{"compound": "N₂NbSY", "space_group": "P-6m2, No. 187", "system": "uniaxial [0001] strain of +1%", "method": "GGA-PBEsol", "E_strain [meV/atom]": 0.748, "σ (uniaxial, tension positive) [GPa]": 1.763}
{"compound": "AuCuSn₂", "space_group": "P-3m1, No. 164", "system": "(0001) in-plane biaxial strain of -1.6%", "method": "PET-MAD-S 1.6 (machine-learned potential)", "E_strain [meV/atom]": 4.732, "average in-plane stress (tensile positive) [GPa]": -2.315}